- Hf4TiSn3O16 (P2): r2SCAN with the gap of HSE06, with independent particles maximum principal long-wavelength index of refraction 2.05, single-oscillator energy E_0 9.8 eV
- Sr5As2O2 (Ima2): r2SCANh calculated smallest direct gap 2.11 eV, calculated E_g (with SOC) 1.97 eV, ρ 4.27 g cm⁻³, decomposition energy ΔE_d (compound minus competing phases) 44 meV atom⁻¹
- Fe5B2N2F10 (P2_1): r2SCAN+U site magnetic moment (max.) 3.44 μ_B, saturation magnetization 0.00 T, min(E_non-FM) − E_FM -18 meV per magnetic atom
- BaB6 (Pm-3m): r²SCAN shear modulus 139 GPa, Young's modulus E 319 GPa [measured: Young's modulus 385.4 GPa (293 K)]
- AlFeN2 (Pna2_1), (110) slab: r²SCAN surface energy σ 2.0 J/m2
- Zr2Hf3C2 (Cm): r²SCAN net spin moment 0.0 μB per atom
- In8Cu9Eu2 (R-3m): r²SCAN shear modulus 42 GPa, Young's modulus E 109 GPa
- IrRhSe3 (P2_1/c), (001) slab: r2SCAN+rVV10 surface energy σ 0.9 J/m2
- MoW3Se8 (P-6m2): HSE06 with spin-orbit coupling where it matters, at 300 K HSE06 density-of-states hole mass m_dh 1.28 m₀
- Ba9Si12O15C6N20 (P1): PBE0 calculated smallest direct gap 5.81 eV, ρ 3.73 g cm⁻³
- MgAs2Te2Se2 (R-3m): HSE calculated smallest direct gap 1.07 eV
- GaInTlI3 (P2_1/m): HSE calculated electronic band gap 2.0 eV